Computed values

Q: What does DD-r2SCAN give for interstitial Ir in 4H-SiC (P63mc) (net spin 0 μB at charge +3 and 1 μB at charge +2) (remark: one charge is never the lowest (negative U); such values missed their lab check)?
A: The E_em for electron capture at q = +3 (vertical, if radiative) is 1.72 eV, the E_opt (vertical), electron photoionization to the conduction band from charge +2 is 2.67 eV, the vertical optical emission energy, defect to valence band, charge +2 before capture is 0.83 eV and the vertical photoionisation energy for hole release from charge state +3 is 1.78 eV.

Q: What does DD-r2SCAN give for a Tc substitutional on Hf in monoclinic hafnia (spin-polarized, total moment 2 μB at charge state -1 and 1 μB at charge state -2) (remark: such values missed their lab check)?
A: The E_em for electron capture at q = -1 (vertical, if radiative) is 0.33 eV and the E_opt (vertical), electron photoionization to the conduction band from charge -2 is 2.10 eV.

Q: What does HISS give for Rh_Zr in monoclinic ZrO₂ (P2₁/c) (total magnetization (μB): 0 for q = -1, 1 for q = -2) (remark: one charge is never the lowest (negative U); such values missed their lab check)?
A: The E_em for electron capture at q = -1 (vertical, if radiative) is 0.25 eV and the E_opt (vertical), electron photoionization to the conduction band from charge -2 is 3.15 eV.

Task: estimate the HISS result for Cr_Si in β-Si₃N₄ (total magnetization (μB): 3 for q = -1, 4 for q = -2) (remark: such values missed their lab check).
Answer: E_em for electron capture at q = -1 (vertical, if radiative) 1.30 eV, E_opt (vertical), electron photoionization to the conduction band from charge -2 3.00 eV, vertical optical emission energy, defect to valence band, charge -2 before capture 3.63 eV and vertical photoionisation energy for hole release from charge state -1 5.33 eV

Task: estimate the DD-r2SCAN result for S on Si's site next to interstitial Ni in diamond cubic Si (Fd-3m) (net spin 1 μB at charge +1 and 0 μB at charge 0, in a metastable form at charge +1) (remark: it has rearranged away from the named sites; such values missed their lab check).
Answer: E_em for electron capture at q = +1 (vertical, if radiative) 0.48 eV, E_opt (vertical), electron photoionization to the conduction band from charge 0 0.87 eV, vertical optical emission energy, defect to valence band, charge 0 before capture 0.28 eV and vertical photoionisation energy for hole release from charge state +1 0.67 eV

Q: What does r2SCAN give for W on Ga's site in wurtzite GaN (P63mc) (net spin 0 μB at charge +3 and 1 μB at charge +2) (remark: such energies were too low in their lab check)?
A: The E_em for electron capture at q = +3 (vertical, if radiative) is 0.76 eV, the E_opt (vertical), electron photoionization to the conduction band from charge +2 is 1.94 eV, the vertical optical emission energy, defect to valence band, charge +2 before capture is 0.43 eV and the vertical photoionisation energy for hole release from charge state +3 is 1.60 eV.

Task: estimate the r2SCAN result for Gaᵢ in monoclinic Ga₂O₃ (total magnetization (μB): 0 for q = +3, 1 for q = +2) (remark: one charge is never the lowest (negative U); the host also self-traps holes; such energies were too low in their lab check).
Answer: vertical optical emission energy, defect to valence band, charge +2 before capture 1.27 eV

Q: What does HSE06 give for As_Si in alpha-quartz SiO₂ (total magnetization (μB): 1 for q = 0, 0 for q = -1) (remark: one charge is never the lowest (negative U); such energies were too low in their lab check)?
A: The E_em for electron capture at q = 0 (vertical, if radiative) is 1.65 eV, the E_opt (vertical), electron photoionization to the conduction band from charge -1 is 5.05 eV, the vertical optical emission energy, defect to valence band, charge -1 before capture is 2.77 eV and the vertical photoionisation energy for hole release from charge state 0 is 6.17 eV.